We ran hybrid DFT (HSE06) on Ag$_{3}$CuS$_{2}$ in No. 88 (-0.8% biaxial strain parallel to (001)) and found that its optical absorption threshold at 10 per micron is 2.648 eV, its optical reflectivity at a wavelength of 589 nm is 28.81 %, its real part of the complex refractive index at 589 nm is 3.311, its real part of the complex refractive index at 193 nm is 1.992 and its extinction coefficient κ (λ = 193 nm) is 1.703.